Calculated properties

tetragonal Ir₂SrGe₂ (I4/mmm, tetragonal), electrons as charge carriers by r2SCAN + spin-orbit coupling (remark: The undoped crystal's own electrons and holes change the coefficient by 10 μV/K or more up to 10²¹ per cm³ at 300 K, up to 10²¹ at 600 K and up to 10²¹ at 900 K, and the second set's often at heavier doping and lower temperature too. Those values hang on the overlap, and on giving electrons and holes the same relaxation time. HSE06 gives these bands no gap) => absolute Seebeck coefficient S(T = 300 K) at doping level N = 1e+18 cm⁻³ 0 μV/K, absolute Seebeck coefficient S(T = 300 K) at doping level N = 1e+19 cm⁻³ 0 μV/K, absolute Seebeck coefficient S(T = 300 K) at doping level N = 1e+20 cm⁻³ 0 μV/K, absolute Seebeck coefficient S(T = 300 K) at doping level N = 1e+21 cm⁻³ 0 μV/K
Ca2Ag3TaO6 (C2/m), electrons by r2SCAN + spin-orbit coupling => absolute Seebeck coefficient S(T = 300 K) at doping level N = 1e+18 cm⁻³ -442 μV/K, absolute Seebeck coefficient S(T = 300 K) at doping level N = 1e+19 cm⁻³ -249 μV/K, absolute Seebeck coefficient S(T = 300 K) at doping level N = 1e+20 cm⁻³ -91 μV/K, absolute Seebeck coefficient S(T = 300 K) at doping level N = 1e+21 cm⁻³ -24 μV/K
monoclinic C₇H₇CaNO₆ (C2/c, monoclinic), p-type carriers by r2SCAN + spin-orbit coupling (remark: The holes are so heavy that they may hop rather than move in bands, which the calculation assumes) => absolute Seebeck coefficient S(T = 300 K) at doping level N = 1e+18 cm⁻³ 737 μV/K, absolute Seebeck coefficient S(T = 300 K) at doping level N = 1e+19 cm⁻³ 539 μV/K, absolute Seebeck coefficient S(T = 300 K) at doping level N = 1e+20 cm⁻³ 340 μV/K, absolute Seebeck coefficient S(T = 300 K) at doping level N = 1e+21 cm⁻³ 142 μV/K
triclinic Na₅H₇Se₄O₁₈ (P1̄, triclinic), electrons as charge carriers by r2SCAN + spin-orbit coupling => absolute Seebeck coefficient S(T = 300 K) at doping level N = 1e+18 cm⁻³ -427 μV/K, absolute Seebeck coefficient S(T = 300 K) at doping level N = 1e+19 cm⁻³ -235 μV/K, absolute Seebeck coefficient S(T = 300 K) at doping level N = 1e+20 cm⁻³ -81 μV/K